DFT results

LuUO4 (Fddd) by DFT (r2SCAN) => theoretical energy band gap 0.83 eV